Within r²SCAN on r²SCAN+rVV10 geometries, a surface O atom (bonded to Hf, and to Zr of the adsorbate; accepting an H bond from O; level with the adsorbate-free surface's top heavy atom) beside the adsorbed product of the step O-H* + ZrCp(NMe2)3 → O-Zr(C5H5)(NMe2)2* + HNMe2 on hydroxylated monoclinic HfO2(-111) surface (2.3 terminal OH/nm², 2.3 bridging OH/nm²) (adsorbate coverage of 0.76 per nm²) (remark: the product may have lower forms) is found to have a Bader charge of O (ground state) of -1.24 e and a Bader charge of O (with the core hole, counting its charge) of -0.77 e.